First-principles data

Calculations on Y2Co5Si4 (Fmmm) with DFT-r2SCAN yield a 4d orbital population per Y atom (occupied states) of 2.2, an occupied Y 4d band center relative to the Fermi level of -2.72 eV, a 3d orbital population per Co atom (occupied states) of 8.0, an occupied Co 3d band center relative to the Fermi level of -2.15 eV, a 3p orbital population per Si atom (occupied states) of 2.9 and an occupied Si 3p band center relative to the Fermi level of -3.99 eV. With r²SCAN+rVV10, we obtain for monoclinic Cs₄HBrCl₂ (P2/m, no. 10) a 5p orbital population per Cs atom (occupied states) of 6.0, a band center ε_5p − E_VBM of occupied Cs states of -8.10 eV, a 1s orbital population per H atom (occupied states) of 1.6, a band center ε_1s − E_VBM of occupied H states of -0.09 eV, a 4p orbital population per Br atom (occupied states) of 5.8 and a band center ε_4p − E_VBM of occupied Br states of -2.25 eV. With r²SCAN+rVV10, we obtain for tetragonal Sr₂TeS (P4/mmm, no. 123) a 5s orbital population per Te atom (occupied states) of 1.8, a band center ε_5s − E_VBM of occupied Te states of -9.78 eV, a 5p orbital population per Te atom (occupied states) of 5.5, a band center ε_5p − E_VBM of occupied Te states of -1.37 eV, a 3p orbital population per S atom (occupied states) of 5.5 and a band center ε_3p − E_VBM of occupied S states of -1.09 eV. With DFT-r2SCAN, we obtain for La2PtAl3 (R-3m) a 3p orbital population per Al atom (occupied states) of 2.1 and an occupied Al 3p band center relative to the Fermi level of -2.88 eV. Calculations on rhombohedral Ca₂Pt₃Ge (R3̄m, no. 166) with DFT-r2SCAN yield a 5d orbital population per Pt atom (occupied states) of 9.2, an occupied Pt 5d band center relative to the Fermi level of -3.58 eV, a 4s orbital population per Ge atom (occupied states) of 1.5, an occupied Ge 4s band center relative to the Fermi level of -9.44 eV, a 4p orbital population per Ge atom (occupied states) of 3.2 and an occupied Ge 4p band center relative to the Fermi level of -4.07 eV. With r²SCAN+U+rVV10, we obtain for orthorhombic Mn₃Sb₂O₄I₄ (Cmce, no. 64) a 2p orbital population per O atom (occupied states) of 5.1, a band center ε_2p − E_VBM of occupied O states of -4.12 eV, a 5p orbital population per I atom (occupied states) of 5.5 and a band center ε_5p − E_VBM of occupied I states of -1.95 eV. Calculations on rhombohedral LaYAs₂ (R3̄m, no. 166) with r²SCAN+rVV10 yield a 5d orbital population per La atom (occupied states) of 2.0, a 4f orbital population per La atom (occupied states) of 0.2, an occupied La 4f band center relative to the Fermi level of -1.37 eV, a 4d orbital population per Y atom (occupied states) of 1.9, a 4s orbital population per As atom (occupied states) of 1.5 and an occupied As 4s band center relative to the Fermi level of -9.90 eV. Calculations on orthorhombic ZrIrSi₂ (Cmcm, no. 63) with DFT-r2SCAN yield a 4d orbital population per Zr atom (occupied states) of 3.1, an occupied Zr 4d band center relative to the Fermi level of -2.51 eV, a 5d orbital population per Ir atom (occupied states) of 8.1, an occupied Ir 5d band center relative to the Fermi level of -3.58 eV, a 3p orbital population per Si atom (occupied states) of 2.8 and an occupied Si 3p band center relative to the Fermi level of -4.44 eV. With r²SCAN+rVV10, we obtain for C22H30N12NiO8 (P-1) a 3d orbital population per Ni atom (occupied states) of 8.3, a band center ε_3d − E_VBM of occupied Ni states of -1.70 eV, a 2p orbital population per C atom (occupied states) of 2.6, a band center ε_2p − E_VBM of occupied C states of -6.05 eV, a 2p orbital population per O atom (occupied states) of 4.8 and a band center ε_2p − E_VBM of occupied O states of -4.73 eV. Calculations on triclinic C₁₈H₁₈ClN₃O₄ (P1, no. 1) with r²SCAN+rVV10 yield a 2p orbital population per N atom (occupied states) of 3.6, a band center ε_2p − E_VBM of occupied N states of -5.00 eV, a 3p orbital population per Cl atom (occupied states) of 5.0 and a band center ε_3p − E_VBM of occupied Cl states of -3.09 eV. Calculations on rhombohedral YHIBr (R3m, no. 160) with r²SCAN+rVV10 yield a 4d orbital population per Y atom (occupied states) of 1.9, a 1s orbital population per H atom (occupied states) of 1.2, a band center ε_1s − E_VBM of occupied H states of -2.55 eV, a 5p orbital population per I atom (occupied states) of 5.2, a band center ε_5p − E_VBM of occupied I states of -1.70 eV and a 4p orbital population per Br atom (occupied states) of 5.3. With r²SCAN+U, we obtain for monoclinic MgFeF₄ (C2/c, no. 15) a 3d orbital population per Fe atom (occupied states) of 6.1, a band center ε_3d − E_VBM of occupied Fe states of -3.27 eV, a 2p orbital population per F atom (occupied states) of 5.8 and a band center ε_2p − E_VBM of occupied F states of -5.17 eV. Calculations on W3Mn3C (Fd-3m) with DFT-r2SCAN yield a 5d orbital population per W atom (occupied states) of 5.0, an occupied W 5d band center relative to the Fermi level of -3.05 eV, a 3d orbital population per Mn atom (occupied states) of 5.7, an occupied Mn 3d band center relative to the Fermi level of -2.70 eV, a 2p orbital population per C atom (occupied states) of 3.3 and an occupied C 2p band center relative to the Fermi level of -5.66 eV. With DFT-r2SCAN, we obtain for orthorhombic LiC₄PN₄F₂ (Pbcm, no. 57) a 2p orbital population per C atom (occupied states) of 2.6, a band center ε_2p − E_VBM of occupied C states of -1.73 eV, a 3p orbital population per P atom (occupied states) of 1.9, a band center ε_3p − E_VBM of occupied P states of -6.57 eV, a 2p orbital population per N atom (occupied states) of 3.5 and a band center ε_2p − E_VBM of occupied N states of -0.93 eV. With DFT-r2SCAN, we obtain for cubic RhPTe (P2₁3, no. 198) a 5p orbital population per Te atom (occupied states) of 3.9 and a band center ε_5p − E_VBM of occupied Te states of -3.83 eV. With r²SCAN+U, we obtain for FrNpF6 (P-1) a 6d orbital population per Np atom (occupied states) of 1.3, a band center ε_6d − E_VBM of occupied Np states of -4.20 eV, a 5f orbital population per Np atom (occupied states) of 3.4, a band center ε_5f − E_VBM of occupied Np states of -1.81 eV, a 2p orbital population per F atom (occupied states) of 5.4 and a band center ε_2p − E_VBM of occupied F states of -3.28 eV.